Calculated properties

GeSi5 (010) in Imm2, #44, 17.4 Å film, hydrogen-capped
functional: r²SCAN
ionization energy: 4.68 eV

ScIrSi3 in I4mm, (100) surface, 4.1 Å film
functional: PBEsol
specific surface energy: 1.43 J/m²

WNbS2Se2 in P3m1, #156
functional: MS2
near-Fermi-level density of states (DOS, window half-width ≈ 0.4 eV): 0.376 states/eV per atom

scandium aluminum nitride (Sc3AlN4) in R-3m, #166, (11-20)-oriented surface, 4.7 Å film
functional: PBE
specific surface energy: 2.86 J/m²

yttrium aluminum germanide (YAlGe) in Cmcm, #63, (100)-oriented surface, 6.1 Å film
functional: LDA
workfunction: 3.72 eV

Ba2RuSnO6 in Fm-3m
functional: MACE-MPA-0 (machine-learned potential)
θ_D^el: 433.1 K

Si5C3Ge2 in Cm, #8, Si-site Ga (GaSi) (site 5 of 5), 6.67% Ga
functional: r²SCAN
remark: doubtful
average distance from the dopant atom to the nearest neighboring atom: 1.976 Å

ReMo3S5Te3 in Cm, #8, two-dimensional structure, 1 layer
functional: PBE+D3(BJ)
energy of cleavage: 0.63 J/m²

Hg5SSe2Te2 in R3m, #160
functional: PET-MAD-S 1.6 (machine-learned potential)
Hill shear modulus: 12.72 GPa
isotropic Young's modulus in the Voigt–Reuss–Hill (VRH) scheme: 34.70 GPa
c11: 63.67 GPa
c12: 32.40 GPa
c13: 29.65 GPa
c33: 73.34 GPa

tin platinum sulfide (SnPt2S6) in P-3m1, #164, neutral S on the Sn site (SSn), 36-atom cell, from the pure elements
functional: PBE+D3(BJ)
formation enthalpy: 2.62 eV

tetragonal SrTiO3 in I4/mcm, (100) surface, 5.4 Å film
functional: rigid-ion Morse (force field)
remark: doubtful
specific surface energy: 1.35 J/m²

indium fluoride (InF3) in R-3c, #167, In-site Sn (SnIn), 1 in 8
functional: PBE
cell length a: 5.591 Å
lattice constant c: 14.68 Å
atomic volume change ΔΩ/Ω_0: 2.066 %